First-principles data

Q: What does optPBE-vdW give for hafnium zirconium sulfide (HfZrS4) (space group C2/m, monoclinic)?
A: The calculated smallest direct gap is 0.964 eV.

Q: What does N12-SX give for the (001) face of bismuth gallium oxide (BiGaO3) (space group Pnma, orthorhombic) (10.8 Å film) (remark: doubtful: the cells may differ in a second way, such as a distortion that only some of them made, so their differences needn't come from the stated change)?
A: The calculated smallest direct gap is 3.749 eV.

Task: estimate the PBEsol result for the (100) face of aluminum zirconium tantalum oxide (AlZrTaO6) (space group P42nm, tetragonal) (9.3 Å film).
Answer: calculated smallest direct gap 3.098 eV

Q: What does HSE06@PBE give for As4S3Te3 (space group Cm, monoclinic)?
A: The calculated smallest direct gap is 0.853 eV.

Q: What does HISS give for CuGePS (space group R3m, rhombohedral)?
A: The calculated smallest direct gap is 1.101 eV.

Task: estimate the HSE06 result for the (11-20) face of Sc2SiSe (space group R-3m, rhombohedral) (3.8 Å film).
Answer: calculated smallest direct gap 1.028 eV

Task: estimate the HSE06 result for the (100) face of Ga5PSb4 (space group Imm2, orthorhombic) (8.5 Å film).
Answer: calculated smallest direct gap 1.346 eV

Task: estimate the HISS+SOC result for the (010) face of In2PSb (space group Cm, monoclinic) (8.8 Å film).
Answer: calculated smallest direct gap 1.821 eV